Computed values

Compound  System  Method  Remark  C_Q(¹⁷O) [MHz]
amorphous indium gallium zinc oxide with an atomic ratio of In:Ga:Zn = 4:2:3  O atom (bonded to 1 In and 2 Ga; 2.97 Å from the defect) at interstitial H (charge +1; as a hydroxyl; nearest metals Zn at 2.5 Å, Zn at 2.5 Å, In at 2.5 Å, Ga at 2.8 Å and Ga at 2.8 Å)  HSE06 on r²SCAN geometries  such values missed their lab check; a learned potential made the glass  5.87